First-principles data

Formula & Space group & Case & Functional & Remark & Result \\
\hline
cubic Ni$_4$N & Pm$\bar{3}$m, cubic & +2.4% biaxial strain in the (001) plane & SCAN & doubtful: the cells may be in different spin or electronic states, so their differences needn't come from the stated change & density of states within about 0.2 eV of the Fermi energy 1.213 states/eV per atom; spin polarization P close to the Fermi level -34.43 %; largest single-site spin moment (m$_{max}$) 0.825 μ_B \\
orthorhombic Nb$_2$CN & Cmc2$_1$, orthorhombic & - & BLYP & - & density of states within about 0.2 eV of the Fermi energy 0.575 states/eV per atom \\
trigonal Pd$_2$LaMgGe$_2$ & P$\bar{3}$m1, trigonal & - & vdW-DF-cx & - & density of states within about 0.2 eV of the Fermi energy 0.547 states/eV per atom \\
orthorhombic WNbSbP & Imm2, orthorhombic & - & DFT (r2SCAN) & - & density of states within about 0.2 eV of the Fermi energy 0.406 states/eV per atom; avg. Fermi velocity v$_F$ 4.856 10⁵ m/s; ħω_p (directional average) 3.985 eV; ρ × λ (directional average) 17.09 10⁻¹⁶ Ω m² \\
Sn2TiSe4Te2 & C2/m & at 4.5 GPa & rVV10 & - & density of states within about 0.2 eV of the Fermi energy 0.417 states/eV per atom \\
Ni2B & I4/mcm & -2.4% uniaxial strain along [001] & HISS & - & density of states within about 0.2 eV of the Fermi energy 0.353 states/eV per atom; total energy per atom referenced to zero strain 5.000 meV per atom; applied uniaxial stress (σ > 0 for tension) -7.516 GPa \\
B2 GaCo & - & - & optB86b-vdW & - & density of states within about 0.2 eV of the Fermi energy 0.725 states/eV per atom; avg. Fermi velocity v$_F$ 2.617 10⁵ m/s; ħω_p (directional average) 4.190 eV; ρ × λ (directional average) 13.93 10⁻¹⁶ Ω m² \\
ZrPtRuZn & F-43m & - & PBEsol+SOC & - & density of states within about 0.2 eV of the Fermi energy 0.162 states/eV per atom \\
tetragonal Al$_4$W$_2$La & I4/mmm, tetragonal & - & WC & - & density of states within about 0.2 eV of the Fermi energy 0.526 states/eV per atom \\
Nb2V4N3 & C2 & - & DFT-PBEsol & - & density of states within about 0.2 eV of the Fermi energy 0.538 states/eV per atom \\
ThSi2-type YSi$_2$ & I4$_1$/amd, tetragonal & +3% uniaxial strain along [100], other dimensions held & r2SCAN+D3(BJ)-ATM+SOC & - & density of states within about 0.2 eV of the Fermi energy 0.420 states/eV per atom; total energy per atom referenced to zero strain 6.623 meV per atom; applied uniaxial stress (σ > 0 for tension) 3.315 GPa \\
trigonal Al$_2$In$_2$NSb$_3$ & P3m1, trigonal & - & AM05 & - & density of states within about 0.2 eV of the Fermi energy 0.161 states/eV per atom \\
Cr7Ge & Pm-3 & -0.5% biaxial strain in the (001) plane & DFT (r2SCAN) & - & density of states within about 0.2 eV of the Fermi energy 0.762 states/eV per atom; total energy per atom referenced to zero strain 1.009 meV per atom; average in-plane stress (tensile positive) -2.847 GPa \\
tetragonal GaCuZr$_4$ & I422, tetragonal & - & SCAN & - & density of states within about 0.2 eV of the Fermi energy 0.988 states/eV per atom \\
Hf5Ni3 & P4/mmm & - & DFT-PBEsol & - & density of states within about 0.2 eV of the Fermi energy 0.905 states/eV per atom \\
monoclinic NbF$_2$Cl$_2$ & P2/c, monoclinic & at 4.5 GPa & DFT (LDA) & - & density of states within about 0.2 eV of the Fermi energy 0.962 states/eV per atom \\